Simulation summary

| formula | space group | functional | resistivity times mean free path, ρλ (in the basal plane) [10⁻¹⁶ Ω m²] | resistivity times mean free path, ρλ (along c) [10⁻¹⁶ Ω m²] | Poisson's ratio (Hill average) | longitudinal speed of sound in a polycrystal [km/s] | transverse speed of sound in a polycrystal [km/s] | elastic Debye temperature [K] |
|---|---|---|---|---|---|---|---|---|
| Mo$_{3}$NbTi | R3m | GGA-PBEsol | 7.873 | 9.356 | 0.331 | 6.096 | 3.066 | 408.8 |